DFT results

At the r2SCAN level, a Pd atom occupying a Si lattice site in β-silicon nitride shows a distance from the Pd atom to its nearest neighbour, N (charge +2) of 1.85 Å, a displacement of the Pd atom from the lattice site (charge +2) of 0.26 Å, a distance from the Pd atom to its nearest neighbour, N (charge +1) of 1.87 Å, a displacement of the Pd atom from the lattice site (charge +1) of 0.30 Å, a distance from the Pd atom to its nearest neighbour, N (charge -3) of 2.02 Å and a displacement of the Pd atom from the lattice site (charge -3) of 0.50 Å.

According to HSE06, a Pd atom occupying a B lattice site in h-boron nitride [#194] has a distance from the Pd atom to its nearest neighbour, N (charge +1) of 1.89 Å, a displacement of the Pd atom from the lattice site (charge +1) of 1.11 Å, a distance from the Pd atom to its nearest neighbour, N (charge 0) of 1.88 Å, a displacement of the Pd atom from the lattice site (charge 0) of 1.25 Å, a distance from the Pd atom to its nearest neighbour, N (charge -1) of 2.02 Å and a displacement of the Pd atom from the lattice site (charge -1) of 1.25 Å.